compound; symmetry; case; method; lowest zone-center optical phonon frequency (negative if imaginary) [cm-1]
tungstenite (WS2); No. 194; +3% biaxial strain in the (0001) plane, other dimensions held; rVV10; 20.74
CSi3; No. 156; -; GFN1-xTB (tight binding); 126.5